{"formula": "Re(0001)/baddeleyite-structured HfO2(−111) interface", "xc": "r2SCAN+rVV10 with HSE06 band edges", "n-type Schottky barrier height [eV]": 1.98}
{"formula": "orthorhombic AlGaN2(010) [wurtzite (10-10)] with a hexagonal Hf(10-10) overlayer", "xc": "r2SCAN+rVV10 with HSE06 band edges", "remark": "this method failed a lab check: a barrier's change between two metals on one substrate", "n-type Schottky barrier height [eV]": 1.99, "p-type Schottky barrier height [eV]": 2.40}
{"formula": "hexagonal CdSe(10-10) with a hexagonal LaGa2(0001) overlayer", "xc": "r2SCAN+rVV10 with HSE06 band edges", "remark": "this method failed a lab check: a barrier's change between two metals on one substrate", "n-type Schottky barrier height [eV]": -0.412, "p-type Schottky barrier height [eV]": 1.87}
{"formula": "Cu(111)/MgTiO3(0001) interface", "xc": "r2SCAN+rVV10 with HSE06 band edges", "n-type Schottky barrier height [eV]": 2.40}
{"formula": "Fm-3m Cu(111) on P21/c As2S3(010)", "xc": "r2SCAN+rVV10 with HSE06 band edges", "remark": "this method failed a lab check: a barrier's change between two metals on one substrate", "n-type Schottky barrier height [eV]": 1.27, "p-type Schottky barrier height [eV]": 1.44}
{"formula": "cubic Si(110) with a monoclinic Ta6S(10-1) overlayer", "xc": "r2SCAN+rVV10 with HSE06 band edges", "remark": "this method failed a lab check: a barrier's change between two metals on one substrate", "n-type Schottky barrier height [eV]": 0.491, "p-type Schottky barrier height [eV]": 0.625}
{"formula": "monolayer SnS2 in contact with Cu(110)", "xc": "r2SCAN+rVV10 with HSE06 band edges", "remark": "the sheet didn't stay whole; this method failed a lab check: a barrier's change between two contacts, against spectra", "n-type Schottky barrier height [eV]": 0.538, "p-type Schottky barrier height [eV]": 1.93}
{"formula": "P63/mmc Nb2AlC(0001) on P4/nmm PrOCl(001)", "xc": "r2SCAN+rVV10 with HSE06 band edges", "remark": "this method failed a lab check: a barrier's change between two metals on one substrate; 4f levels left out", "n-type Schottky barrier height [eV]": 1.64, "p-type Schottky barrier height [eV]": 4.25}
{"formula": "cubic KCl(100) with a rock-salt NdSb(100) overlayer, coincidence cell 2", "xc": "r2SCAN+rVV10 with HSE06 band edges", "remark": "this method failed a lab check: a barrier's change between two metals on one substrate; 4f levels left out", "n-type Schottky barrier height [eV]": 2.36, "p-type Schottky barrier height [eV]": 4.23}
{"formula": "TiN(001)/Sc2O3(110) interface", "xc": "r2SCAN+rVV10 with HSE06 band edges", "n-type Schottky barrier height [eV]": 1.39}
{"formula": "Cmc21 MoP2(111) on Pbcn CaB2O4(001)", "xc": "r2SCAN+rVV10 with HSE06 band edges", "remark": "this method failed a lab check: a barrier's change between two metals on one substrate", "n-type Schottky barrier height [eV]": 3.31, "p-type Schottky barrier height [eV]": 3.91}
{"formula": "trigonal GaPO4(10-12) with a tetragonal Nb4O5(100) overlayer", "xc": "r2SCAN+rVV10 with HSE06 band edges", "remark": "this method failed a lab check: a barrier's change between two metals on one substrate", "n-type Schottky barrier height [eV]": 2.06, "p-type Schottky barrier height [eV]": 4.65}